Calculated properties

Nb₂B₃ (010)/AlP (110) by r²SCAN+rVV10 with HSE06 band edges (remark: this method failed a lab check: a barrier's change between two metals on one substrate) → electron Schottky barrier 1.01 eV, hole Schottky barrier 1.26 eV
Zn0.75Hg0.25S/Mg0.5625Zn0.4375S, (001) orientation, at the in-plane lattice constant of Mg0.5625Zn0.4375S by HSE06 with spin–orbit coupling → CBO (Mg0.5625Zn0.4375S relative to Zn0.75Hg0.25S) 0.906 eV, VBO (Zn0.75Hg0.25S relative to Mg0.5625Zn0.4375S) 0.727 eV, calculated bandgap of Zn0.75Hg0.25S 2.303 eV, calculated bandgap of Mg0.5625Zn0.4375S 3.936 eV
BaSi₆ in contact with Si (001), with Sb segregation by r²SCAN with HSE06 band edges (remark: this method failed its lab check) → electron Schottky barrier 0.34 eV, hole Schottky barrier 0.78 eV
P21/c TaON(11-1) on Pnma Ca2GeO4(101) by r²SCAN+rVV10 → ideal work of separation 1.39 J/m², minimum atom–atom distance between film and substrate 2.05 Å, interfacial dipole energy 3.46 eV
Sc₂C (0001)/rhombohedral Ga₂O₃ (0001) by r²SCAN+rVV10 (remark: this method failed a lab check: work of separation) → ideal work of separation 2.30 J/m²
Nb (100)/TbTe (100) by r²SCAN+rVV10 → ideal work of separation 1.88 J/m², minimum atom–atom distance between film and substrate 2.79 Å, contact potential difference Φ(Nb) − Φ(TbTe) 0.51 eV
interface between Rh (001) and ZnAl₂O₄ (001) by r²SCAN+rVV10 → equilibrium interfacial distance d_0 1.67 Å
NbPd₃ (001)/CuInS₂ (101) by r²SCAN+rVV10 (remark: this method failed a lab check: work of separation) → ideal work of separation 2.40 J/m²
LuNiSb (110) covered by K₂PtS₂ (011) by r²SCAN+rVV10 with HSE06 band edges → VBO (K₂PtS₂ relative to LuNiSb) -1.88 eV, CBO (K₂PtS₂ relative to LuNiSb) 0.18 eV
PdSb₂ in contact with 4H-SiC (0001̄) by r²SCAN with HSE06 band edges (remark: this method failed its lab check) → electron Schottky barrier 1.60 eV, hole Schottky barrier 1.53 eV
Ni₂Si (100)/Al₄C₃ (0001) by r²SCAN+rVV10 → minimum atom–atom distance between film and substrate 2.04 Å, interfacial dipole energy 1.08 eV
Er₅Si₃ in contact with InAlAs₂ (110) by r²SCAN with HSE06 band edges (remark: this method failed its lab check; 4f levels left out) → electron Schottky barrier 0.03 eV, hole Schottky barrier 1.33 eV